DFT results

| formula | system | theory | remark | ε(0/-1) − E_VBM (monoclinic HfO2) [eV] |
|---|---|---|---|---|
| an O vacancy with added N near the interface of monoclinic HfO2(001) on amorphous SiO2 | 0.6 Å into the amorphous SiO2 from interface 1 | TASK | one site in one model; a metastable level in HSE06; the same calculation in HSE06 missed its lab check | 1.52 |